Simulation summary

formula; case; functional; remark; initial-state In 1s binding-energy shift (relative to its element's mean in the defect-free film) [eV]; initial-state In 1s binding-energy shift (relative to the same atom without the defect) [eV]
a-InGaZnO4; "In atom (bonded to 5 O; 3.08 Å from the defect) at interstitial H (charge -1; as H on metal; nearest metals Zn at 1.6 Å, Ga at 1.8 Å, Ga at 2.7 Å, In at 3.1 Å and Ga at 3.3 Å)"; r2SCAN; "not checked against measurements; a learned potential made the glass; usually not the lowest form at this charge; without the cell's charged background, about 0.2 eV higher per unit of positive charge; with the core hole its sign may differ"; 0.02; -0.37